DFT results

hybrid DFT (HSE06) gives Ba8 Cr1 La15 O32 (R-3m) a ΔHf of -3.18 eV/atom.
HSEsol gives Cu2 Ga2 Se1 Te3 (C2) a ΔHf of -0.45 eV/atom.
DFT (r2SCAN) gives In4 Mg1 Sc3 (I4/mmm) a ΔHf of -0.47 eV/atom.
DFT (r2SCAN) predicts that LaRhGe (I41md) (no spin) has a ΔHf of -0.96 eV/atom.
DFT (r2SCAN) predicts that Co4 Ga1 Ge3 (R3) has a ΔHf of -0.09 eV/atom.
DFT (r2SCAN) gives Pd2 Ti1 Zn1 (I4/mmm) a ΔHf of -0.63 eV/atom.
r2SCAN+rVV10 gives Bi1 S6 Sc3 (Pnma) a ΔHf of -1.74 eV/atom.
r2SCAN+rVV10 predicts that half-Heusler titanium nickel stannide (F-43m) has a ΔHf of -0.59 eV/atom.
DFT (r2SCAN) predicts that Al2 C2 Nb1 Ti3 (R-3m) (nonmagnetic calculation) has a ΔHf of -0.69 eV/atom.
DFT (r2SCAN) predicts that Au1 Cd1 Zr1 (P63/mmc) has a ΔHf of -0.47 eV/atom.
r2SCAN+rVV10 predicts that GdHBrF (R-3m) has a ΔHf of -2.44 eV/atom.
DFT (r2SCAN) gives Cu4 Nb5 Si4 (I4/m) a ΔHf of -0.54 eV/atom.
DFT (r2SCAN) gives Ge3 Li1 Ni5 (P63/mcm) a ΔHf of -0.25 eV/atom.
DFT (r2SCAN) gives Ag4 Ba1 Mg6 (P-6m2) a ΔHf of -0.17 eV/atom.
r2SCAN+rVV10 gives Ag2CdSnTe3Se (Cm) a ΔHf of -0.26 eV/atom.
DFT (r2SCAN) gives Bi2GeO5 (Cmc21) a ΔHf of -1.53 eV/atom.
r2SCAN+rVV10 predicts that BaCuSb2 (P4/nmm) has a ΔHf of -0.63 eV/atom.
DFT (r2SCAN) gives Ga1 Ta1 (Cmcm) a ΔHf of -0.26 eV/atom.
r2SCAN+rVV10 gives Cl4 Hg1 Mn1 (P2/m) a ΔHf of -1.23 eV/atom.
r2SCAN+D4 gives Gd2SeBr2 (R-3m) a ΔHf of -2.00 eV/atom.
r2SCANh predicts that As1 La12 O28 Sb3 (C2/m) has a ΔHf of -3.15 eV/atom.
r2SCAN+rVV10 predicts that Nb1 O6 Sr2 Tm1 (Imm2) has a ΔHf of -3.44 eV/atom.
r2SCAN+rVV10 gives Ac4 Pt3 Te1 (P63/mmc) a ΔHf of -1.38 eV/atom.
DFT (r2SCAN) predicts that O36 V1 Y17 Zr6 (P1) has a ΔHf of -3.65 eV/atom.